Ge4 In2 La3 (space group C2/m) | PET-OMAD-S (machine-learned potential) (remark: without LO-TO splitting) | highest-frequency Γ mode without LO–TO splitting 186 cm⁻¹
C26H10F4S4 (space group P21/c), at 1 GPa | PET-MAD-S 1.6+D3(BJ) (machine-learned potential) (remark: without LO-TO splitting) | highest-frequency Γ mode without LO–TO splitting 3231 cm⁻¹
Cu4 Hf3 Zr1 (space group P4/mmm) | MACE-MPA-0 (machine-learned potential) (remark: without LO-TO splitting) | highest-frequency Γ mode without LO–TO splitting 140 cm⁻¹
Cu7 W1 (space group Fm-3m) | GFN1-xTB (tight binding) (remark: without LO-TO splitting) | highest-frequency Γ mode without LO–TO splitting 151 cm⁻¹
Fe1 Mg1 Sc2 (space group P4/mmm) | r²SCAN (remark: without LO-TO splitting) | highest-frequency Γ mode without LO–TO splitting 288 cm⁻¹
IrCo2Cu2Al5 (space group C2/m) | MACE-MPA-0 (machine-learned potential) (remark: without LO-TO splitting) | highest-frequency Γ mode without LO–TO splitting 352 cm⁻¹
Ni4AgGa (space group Cmmm) | MACE-MPA-0 (machine-learned potential) (remark: without LO-TO splitting) | highest-frequency Γ mode without LO–TO splitting 240 cm⁻¹
Cu2 Ir1 Mn3 Si6 (space group C2/m) | GGA-PBEsol (remark: without LO-TO splitting) | highest-frequency Γ mode without LO–TO splitting 364 cm⁻¹
S2 Sc2 Se1 (space group Immm) | GGA-PBEsol (remark: without LO-TO splitting) | highest-frequency Γ mode without LO–TO splitting 327 cm⁻¹
Li2Lu2Pd2SnSi (space group R3m) | GGA-PBEsol (remark: without LO-TO splitting) | highest-frequency Γ mode without LO–TO splitting 400 cm⁻¹
Pt1 Si3 Zr1 (space group P2/m) | PET-OMat-S (machine-learned potential) (remark: without LO-TO splitting) | highest-frequency Γ mode without LO–TO splitting 470 cm⁻¹
Al3 O2 S1 Sc9 (space group P-3m1) | GGA-PBEsol (remark: without LO-TO splitting) | highest-frequency Γ mode without LO–TO splitting 518 cm⁻¹
PdAg2S (space group Cmcm) | GGA-PBEsol (remark: without LO-TO splitting) | highest-frequency Γ mode without LO–TO splitting 352 cm⁻¹
Zn2InAl3O8 (space group Cm) | MACE-MPA-0 (machine-learned potential) (remark: without LO-TO splitting) | highest-frequency Γ mode without LO–TO splitting 669 cm⁻¹
hcp Cd (space group P6_3/mmc), at 4.5 GPa | GGA-PBEsol (remark: without LO-TO splitting) | highest-frequency Γ mode without LO–TO splitting 137 cm⁻¹
Al1 Pb1 Zn1 Zr1 (space group Pmmm) | GGA-PBEsol (remark: without LO-TO splitting) | highest-frequency Γ mode without LO–TO splitting 282 cm⁻¹